Calculated properties

Q: What does HSE give for a (1 0 0) slab of monoclinic Cd₂Mn₃O₈ (space group No. 12) (Cd termination above 4 O, from the bulk band edges)?
A: The ionization energy is 5.84 eV.

Q: What does HSE give for a N interstitial adjacent to a N interstitial in w-aluminum nitride?
A: The (+1/+2) charge transition level above the VBM is 2.07 eV, the (+1/+2) charge transition level below the CBM is 3.53 eV, the (0/+1) charge transition level above the VBM is 2.68 eV, the donor ionization energy (0/+1) is 2.92 eV, the acceptor ionization energy (-1/0) is 3.42 eV and the (-1/0) charge transition level below the CBM is 2.18 eV.

Q: What does r²SCAN give for a (0 0 1) slab of monoclinic Pt₃Si (Pt termination above Si)?
A: The work function is 4.93 eV.

Task: estimate the r²SCAN with HSE06 band edges result for the H interstitial in 1:2 ordered perovskite barium magnesium niobate (remark: further charges may be stable).
Answer: (0/+1) charge transition level above the VBM 3.80 eV and donor ionization energy (0/+1) 0.47 eV